crystal, space group, case, method, remark, result, measured
Sc2GeSiO7, "Cm, monoclinic", "+1.6% biaxial strain parallel to (001), zero out-of-plane strain", HSE06 hybrid DFT, -, calculated band gap 6.3 eV, -
NiRhAsBi, P3m1, -, DFT (PBE), -, DOS near EF (about ±0.2 eV) 0.678 states/eV per atom; average electron speed at the Fermi level 5.038 10⁵ m/s, -
PdCuSn8, C222, -, DFT (PBE), -, DOS near EF (about ±0.2 eV) 0.423 states/eV per atom, -
SiGe, "P6_3mc, hexagonal", -, DFT-LDA, -, calculated band gap 0.3 eV, "Si0.5Ge0.5 (alloy, amorphous): optical gap 1.45 eV (film, hydrogenated a-Si,Ge:H, about 50 at.% Ge, glow discharge, Tauc plot)"
GaB2P3, Cmc21, -1.2% biaxial strain in the (100) plane, PBE+D3(BJ), -, calculated band gap 0.3 eV, -
MoIrO6, "P4/mmm, tetragonal", at 10 gigapascals, DFT (PBE), -, volume 13 Å³/atom, -
Rb4CuPBr3, "P-6m2, hexagonal", -, DFT (PBE), -, volume 42 Å³/atom, -
gray tin (Sn), -, at 2 gigapascals, WC, -, DOS near EF (about ±0.2 eV) 0.051 states/eV per atom, -
ZrO2, "P4_2/nmc, tetragonal", at 7.5 gigapascals, DFT (PBE), -, calculated band gap 4.1 eV, "ZrO2 (tetragonal, P42/nmc) at ambient pressure: band gap 5.8 eV"
Sr6CN2Te, "P4/mmm, tetragonal", at 6 gigapascals, DFT (PBE), doubtful: the gap is so narrow that the bands may be crossed or inverted, calculated band gap 0.1 eV, -
TlInP2, "R3m, rhombohedral", under biaxial strain of +1% in the (11-20) plane, DFT (PBE), -, volume 28 Å³/atom, -
InVSe4, "P2_1/c, monoclinic", alternating spin-up and spin-down (001) planes, DFT (PBE), -, DOS near EF (about ±0.4 eV) 0.581 states/eV per atom; maximum local spin moment 1.163 μB, -